First-principles data

compound	symmetry	system	theory	result
ordered Zr0.5Ti0.5Te2	C2/m	P = 3 GPa	r2SCAN+D3(BJ)	lowest ω_opt(Γ) (< 0 if imaginary) 73.25 cm^-1
Zn2HgCdTe4	R3m	-	r2SCAN meta-GGA	lowest ω_opt(Γ) (< 0 if imaginary) 20.88 cm^-1; mean phonon thermal conductivity κ_ph at a temperature of 300 K 1.780 W/m-K; 300 K lattice thermal conductivity (LTC) transverse to the c axis 2.130 W/m-K; average κ_L at room temperature (isotopically pure) 1.806 W/m-K